Compound, Space group, System, Method, Remark, Surface energy [J/m²]
CoPS, "P2_1/c, #14", "(001) surface plane, film 13.3 angstroms in thickness", SevenNet-l3i5 (machine-learned potential), -, 0.7
CoSnF6, R-3, "(10-10) surface, 6.0 Å film", r²SCAN, -, 0.6
Nb8Au, I4/mmm, "(110) surface, 20.5 Å film", r²SCAN+SOC, doubtful: it includes the strain energy of another functional's geometry, 2.6
B19 MoRh, "Pmma, #51", "(100) surface plane, film 13.1 angstroms in thickness", PBEsol, -, 2.7
Hf3Ti2In intermetallic, "Cmmm, #65", "(010) surface plane, film 19.8 angstroms in thickness", HSE06, doubtful: it includes the strain energy of another functional's geometry, 2.2
Mg4Ga2N (magnesium gallium nitride), "I4_1/amd, #141", "(110) surface plane, film 6.0 angstroms in thickness", r²SCAN, -, 1.2
TiCrC (titanium chromium carbide), "R3m, #160", "(11-20) surface plane, film 10.3 angstroms in thickness", HSE06, doubtful: it includes the strain energy of another functional's geometry, 2.8
Nb2WMo4 intermetallic, "Fmm2, #42", "(100) surface plane, film 6.3 angstroms in thickness", r²SCAN, -, 3.4
MnPt6Zn5 intermetallic, "Cmmm, #65", "(010) surface plane, film 12.0 angstroms in thickness", PBEsol, not the ground state, 1.9
TiGeO4, "I-4m2, #119", "(100) surface plane, film 7.4 angstroms in thickness", LDA, doubtful: it includes the strain energy of another functional's geometry, 1.0
La2Mn2O3Se2, "I4/mmm, #139", "(100) surface plane, film 4.0 angstroms in thickness", WC, not the ground state; doubtful: it includes the strain energy of another functional's geometry, 0.8
LaAgZn2 intermetallic, "Pnma, #62", "(100) surface plane, film 10.5 angstroms in thickness", BLYP, doubtful: it includes the strain energy of another functional's geometry, 0.8
Ca4S3 (calcium sulfide), "R-3m, #166", "(10-11) surface plane, film 10.2 angstroms in thickness", SevenNet-0 (machine-learned potential), -, 0.7
CeAgPb, P63mc, "(10-10) surface, 8.4 Å film", HSE06, doubtful: it includes the strain energy of another functional's geometry, 1.1
beta-PbO2, -, "(110) surface plane, film 7.1 angstroms in thickness", optB88-vdW, -, 0.8
NaAg2Cl3 (sodium silver chloride), "I4/mmm, #139", "(100) surface plane, film 9.7 angstroms in thickness", r²SCAN, -, 0.4
CdHgSeTe, "Pmc2_1, #26", "(010) surface plane, film 7.7 angstroms in thickness", r²SCAN+SOC, doubtful: it includes the strain energy of another functional's geometry, 0.2
layered perovskite Sr2RuO4, "I4/mmm, #139", "(001) surface plane, film 12.7 angstroms in thickness", r²SCAN, -, 0.8
Sc3Ta2NbC6 (scandium tantalum niobium carbide), "C2/m, #12", "(010) surface plane, film 9.5 angstroms in thickness", HSE06, doubtful: it includes the strain energy of another functional's geometry, 3.2
Mg3Sc4Hf, P4/mmm, "(110) surface, 4.5 Å film", r²SCAN+SOC, doubtful: it includes the strain energy of another functional's geometry, 1.2
Mg2Zn3Se2Te3, "R3m, #160", "(11-20) surface plane, film 8.5 angstroms in thickness", HSE06, -, 0.3
Cu2SnS3 (copper tin sulfide), "Imm2, #44", "(010) surface plane, film 11.4 angstroms in thickness", r²SCAN+SOC, -, 0.4
ordered Ta0.5Nb0.5W2, "P-3m1, #164", "(10-10) surface plane, film 11.7 angstroms in thickness", r²SCAN, -, 3.6
Ti5Si (titanium silicide), "Cmmm, #65", "(100) surface plane, film 9.8 angstroms in thickness", BEEF-vdW, doubtful: it includes the strain energy of another functional's geometry, 1.8